r2SCAN+rVV10 with HSE06 band edges gives I-42d CuGaSe2(101) on F-43m InAs(110) a valence offset (film less substrate) of -0.21 eV and a conduction offset (film less substrate) of 0.87 eV.
r2SCAN+rVV10 predicts that a cubic AlAs(100)/α-NdB₃O₆(101̄) stack has a work of separation of 0.72 J/m², a shortest distance across of 1.86 Å and an interface dipole of 1.82 eV.
r2SCAN+rVV10 with HSE06 band edges predicts that a HgI₂/GeBi₂Te₄ van der Waals heterostructure (remark: this method failed a lab check: barrier for holes) has a hole barrier from the lower sheet into the upper of 1.068 eV.
r2SCAN+rVV10 with HSE06 band edges gives Im-3m W(111) on P21/m PbTi3O7(001) (remark: this method failed a lab check: a barrier's change between two metals on one substrate) an electron barrier of 0.54 eV and a hole barrier of 2.75 eV.
r2SCAN+rVV10 with HSE06 band edges predicts that the tetragonal ZnSnAs₂(110)/tetragonal AlInAs₂(100) [zincblende (110)] interface (remark: not checked against measurements) has a valence offset (film less substrate) of 0.31 eV and a conduction offset (film less substrate) of -0.45 eV.
r2SCAN with HSE06 band edges gives the PtSi/Si(110) interface, with interfacial S (remark: this method failed its lab check) an electron barrier of 0.28 eV and a hole barrier of 0.84 eV.
r²SCAN predicts that RhGa on AlP(001) has an interface energy of 1.00 J/m².
r2SCAN with HSE06 band edges gives the crystalline Zr₃VN₄/a-ZrO₂ interface, interfacial oxygen 2 nm⁻² (remark: a learned potential made the glass; doubtful) a hole barrier of 4.001 eV.
r²SCAN gives the TiB₂/Ga₂AsP(001) interface an interface energy of 1.98 J/m².
r²SCAN predicts that the Hf₃W/a-ZrO₂ interface (remark: a learned potential made the glass; this method failed a lab check: effective work function on HfO₂) has an effective work function of 3.738 eV.
r2SCAN with hybrid band edges gives amorphous Ga0.9Zr0.1O1.55 on GaN (remark: a learned potential made the glass) a hole barrier of 1.357 eV.
r²SCAN predicts that the C₄₉-TiSi₂/Si(110) interface, with interfacial In has an interface energy of 1.27 J/m².
r²SCAN gives the crystalline HfYN₂/a-HfO₂ interface, interfacial oxygen 2 nm⁻² (remark: a learned potential made the glass; this method failed its lab check) an effective work function of 3.679 eV.
r2SCAN+rVV10 with dielectric-dependent hybrid r2SCAN band edges predicts that Fm-3m PbSe(100) on F-43m ZnTe(100), fit 2 (remark: this method missed its lab check) has a valence offset (film less substrate) of 0.13 eV and a conduction offset (film less substrate) of -1.80 eV.
r2SCAN with hybrid band edges predicts that the a-B₂Ti₂O₇/4H-SiC interface (remark: a learned potential made the glass; this method failed a lab check: barrier for electrons) has an electron barrier of 0.559 eV.
r²SCAN gives As_Si at the TiSi(111)/Si(001) interface (1.12×10¹⁴ per cm²) (remark: an idealized interface; this method failed its lab check) an energy relative to the main interface site (in place of Si, in the second atomic layer of TiSi) of 0.00 eV and an energy relative to the main interface site (in place of Si, in the interior of TiSi) of 0.63 eV.
r²SCAN gives the Cd/4H-SiC(0001̄) interface an interface energy of 1.63 J/m².
r2SCAN+rVV10 predicts that a fcc Ag(100)/cubic KHgF₃(100) stack (remark: this method failed a lab check: work of separation) has a work of separation of 1.58 J/m².
r2SCAN+rVV10 with HSE06 band edges gives P2/c ScNbO4(010) on P21 HfZrO4(001) [ferroelectric hafnia (100)] a valence offset (film less substrate) of 0.08 eV and a conduction offset (film less substrate) of -0.50 eV.
r2SCAN+rVV10 gives a TiO₂(112) (I4₁/amd)/cubic SrTe(100) stack a work of separation of 0.46 J/m², a shortest distance across of 2.39 Å and an interface dipole of 1.02 eV.
r2SCAN with hybrid band edges gives the a-Ho₀.₈Zr₀.₂O₁.₃₇N₀.₁₅/GaN interface (remark: a learned potential made the glass; 4f levels left out) a hole barrier of 0.197 eV.
r²SCAN predicts that N in place of Si at the interface of SiO2 on Si(110), abrupt model (1.59×10¹⁴ per cm²) (remark: another sort of site lies lower; energies inside the oxide are probably several eV too high; an idealized interface; this method failed its lab check) has an energy relative to the main interface site (in place of O, in the interior of SiO2) of 1.51 eV.
r2SCAN+rVV10 predicts that a monoclinic MgGeO₃(111̄)/rhombohedral YOF(0001) stack has a work of separation of 0.92 J/m², a shortest distance across of 1.99 Å and an interface dipole of 0.20 eV.
r2SCAN with HSE06's opening gives amorphous SiO2/largely crystalline HfO2 with an oxide layer of 75% Ac and 25% Ga (remark: a learned potential made the glass) a calculated slab gap of 4.825 eV.
r2SCAN+rVV10 predicts that a tetragonal MoO₂(001)/cubic CaTe(100) stack has a shortest distance across of 2.20 Å and an interface dipole of 0.44 eV.
r²SCAN gives In₀.₅Al₀.₅As on In₀.₅Ga₀.₅As(001) with H incorporated interstitially at the interface (1.44×10¹⁴ per cm²) a segregation energy (from the interior of In0.5Ga0.5As) of 0.03 eV, a segregation energy (from the interior of In0.5Al0.5As) of -0.23 eV and a partition energy (inside In0.5Al0.5As less inside In0.5Ga0.5As) of 0.26 eV.
r2SCAN+rVV10 with HSE06 band edges gives the orthorhombic La₃TaO₇(001)/cubic GaP(110) interface a valence offset (film less substrate) of -2.82 eV and a conduction offset (film less substrate) of -0.11 eV.
r2SCAN+rVV10 gives a β-Zr₂N₂S(0001)/monoclinic BaBiO₃(201̄) stack a work of separation of 0.86 J/m², a shortest distance across of 1.98 Å and an interface dipole of 2.68 eV.
r2SCAN with HSE06 band edges predicts that the largely disordered Ru₃Lu/a-ZrO₂ interface, interfacial oxygen 4.5 nm⁻² (remark: a learned potential made the glass; doubtful) has a hole barrier of 3.729 eV.
r2SCAN+rVV10 predicts that an orthorhombic Sr₃Sn₂O₇(100)/rhombohedral RbHoO₂(0001) stack has a work of separation of 0.22 J/m², a shortest distance across of 3.07 Å and an interface dipole of 0.08 eV.
r2SCAN+rVV10 predicts that a chalcopyrite CuInTe₂(110)/zinc-blende ZnTe(110) stack has a work of separation of 0.89 J/m², a shortest distance across of 2.55 Å and an interface dipole of 0.00 eV.
r2SCAN with HSE06 band edges predicts that the In/BP(001) interface (remark: this method failed a lab check: a barrier's change between two contacts on one III–V crystal; this method failed a lab check: a barrier's change between two nitrides or other such compounds on Si or Ge) has an electron barrier of 1.06 eV and a hole barrier of 0.89 eV.